Simulation summary

We ran LDA on NbN on nitride planes Al·Al·Al·Al·Al·Al·Al·Al on GaN at −2.4% strain, In in channel plane 3 (remark: planes in order from the GaN) and found that its sheet density is 20.4 10¹²/cm², its mean barrier height is 1.95 eV, its least buckling of a nitride plane is 0.58 Å, its depth of the electron gas is 5.63 Å and its subband splitting is 1.21 eV.